First-principles data

Task: estimate the AM05 result for YCo2Si2 in I4/mmm (at 20 GPa).
Answer: DOS within ~0.2 eV of E<sub>F</sub> 0.495 states/eV per atom

Q: What does HSE06 hybrid DFT give for Al<sub>4</sub>ZrTa in #216 (on the lattice of HfZrAl4)?
A: The DOS within ~0.2 eV of E<sub>F</sub> is 0.334 states/eV per atom.

Q: What does r2SCAN meta-GGA give for GaCuMg<sub>4</sub> in #97 (at 2 GPa)?
A: The DOS within ~0.2 eV of E<sub>F</sub> is 0.336 states/eV per atom.

Task: estimate the DFT-LDA result for vanadium tetraphosphide in #15 (+0.5% biaxial strain in the (100) plane).
Answer: DOS within ~0.2 eV of E<sub>F</sub> 0.488 states/eV per atom